Calculated properties

ZrNbTi2O8 (space group C222), +1.6% biaxial strain in the (010) plane by PBE => volume per atom 13 Å³/atom